DFT-PBEsol gives Al3GaAs4 [No. 215] a hardness (Vickers, empirical estimate) of 6.066 GPa, a vL (polycrystal) of 5.534 km/s, a S-wave velocity of the polycrystalline material of 3.135 km/s and an elastic-constant Debye temperature TD of 365.6 K.